Simulation summary

Crystal & System & Method & Result \\
\hline
F-modified H-Si(110) (originally one H on each top Si, 4.8 F/nm² in place of H) & recoil ejection of F from the surface, kick along the outward normal to the F atom, which has 1 F-Si bond to the surface and lies 0.01 Å below the highest atom, 1.25 nm² cell at 0 K, one trajectory after a recoil of 7.096 eV & r2SCAN molecular dynamics & kinetic energy of the F along the normal (at 6.57 fs) 5.73 eV; kinetic energy of the F along the normal (at 14.18 fs) 3.90 eV; kinetic energy of the F along the normal (at 23.05 fs) 2.52 eV; kinetic energy of the F along the normal (at 33.55 fs) 1.62 eV; kinetic energy of the F along the normal (at 47.05 fs) 1.08 eV; kinetic energy of the F along the normal (at 63.55 fs) 0.79 eV \\
HF-modified Ge(100) (3.1 HF nm⁻² added to the bare p(2×2) buckled-dimer surface) & recoil ejection of F from the surface, kick along the outward normal to the F atom, which has 1 F-Ge bond to the surface and is outermost, 1.28 nm² cell at 0 K, one trajectory after a recoil of 5.242 eV & r2SCAN molecular dynamics & kinetic energy of the F along the normal (at 7.74 fs) 3.93 eV; kinetic energy of the F along the normal (at 16.64 fs) 2.51 eV; kinetic energy of the F along the normal (at 27.14 fs) 1.62 eV; kinetic energy of the F along the normal (at 40.64 fs) 1.12 eV; kinetic energy of the F along the normal (at 57.14 fs) 0.85 eV \\
(110) surface of aluminum, initially bare, with 13.3 fluorine atoms added per square nanometer & recoil ejection of F from the surface, kick along the outward normal to the F atom, which has 1 F-Al bond to the surface and is outermost, 0.90 nm² cell at 0 K, one trajectory after a recoil of 9.392 eV & r2SCAN molecular dynamics & kinetic energy of the F along the normal (at 59.7 fs) 1.72 eV \\